Computed values

Within GGA-PBEsol, Sc₂AlN₃ (Imm2, No. 44) is found to have a density of 3.403 g/cm³, a mean distance to the nearest neighbour of 1.973 Å, a lattice constant a of 3.301 Å, a lattice constant b of 10.02 Å, a lattice constant c of 4.691 Å and a mean distance from the Sc site to its 4 nearest neighbours of 2.086 Å.
Within PBE+D3(BJ), AuGaS₂ (P3m1, No. 156) is found to have a density of 6.454 g/cm³, a mean distance to the nearest neighbour of 2.265 Å, a lattice constant a of 3.832 Å, a lattice constant c of 6.694 Å and a mean distance from the Ga site to its 4 nearest neighbours of 2.363 Å.